{"compound": "α-cristobalite SiO2(101) with 4.9 single silanols per nm²", "system": "reaction O-SiHCl2* + H2O2 → O-SiCl2(OH)* + H2O (oxidant's insertion; following O-H* + SiHCl3 → O-SiHCl2* + HCl; the grafted Si is bonded to one O of the surface), 1.63 nm² cell", "method": "transition-state theory on rev-vdW-DF2//r2SCAN+rVV10", "remark": "not checked against measurements; a lower path may exist", "base-10 logarithm of the forward reaction rate constant (s⁻¹) from the adsorbed complex at 300 °C": 6.8, "base-10 logarithm of the forward reaction rate constant (s⁻¹) from the adsorbed complex at 400 °C": 7.5}
{"compound": "β-Si3N4(0001) with respective NH2 and NH surface densities of 6.0 and 6.0 nm⁻²", "system": "reaction N-Si(NCO)3* + NH3 → N-Si(NCO)2(NH2)* + HNCO (co-reactant's ligand exchange; following N-H* + Si(NCO)4 → N-Si(NCO)3* + HNCO; the grafted Si is bonded to one NH of the surface), 1.50 nm² cell", "method": "transition-state theory on HSE06-D3(BJ)//r2SCAN+rVV10", "remark": "r2SCAN+rVV10 missed its lab check on barriers; a higher saddle may lie on the way; the products lie above the transition state", "base-10 logarithm of the forward reaction rate constant (s⁻¹) from the adsorbed complex at 300 °C": 7.3, "base-10 logarithm of the forward reaction rate constant (s⁻¹) from the adsorbed complex at 400 °C": 7.8}
{"compound": "Si(111) covered by 1 ML F (one per top Si atom)", "system": "etch step (*Si)SiF3 + Br(g) → *Si• + SiBrF3(g) (Br• breaking the last Si-Si back bond; once the site has reacted with 2 F2), 1.15 nm² cell", "method": "transition-state theory on rev-vdW-DF2//r2SCAN+rVV10", "remark": "r2SCAN+rVV10 missed its lab check on barriers; an adsorbed atom starts beneath the surface; semilocal DFT tends to lower or remove radicals' barriers", "log10 of the surface reaction rate constant in s⁻¹ at 25 °C, from the adsorbed state": 9.2}
{"compound": "clean Si(001) 2×1 surface terminated by two atomic layers of Ge", "system": "reaction SiH4(g) → SiH3* + H* (dissociative adsorption) at the two atoms of one dimer (bare Ge and bare Ge), 2.36 nm² cell", "method": "transition-state theory on rev-vdW-DF2//r2SCAN+rVV10", "remark": "r2SCAN+rVV10 missed its lab check on barriers", "log10 of the surface reaction rate constant in s⁻¹, starting from the adsorbed state, at 800 °C": 8.2}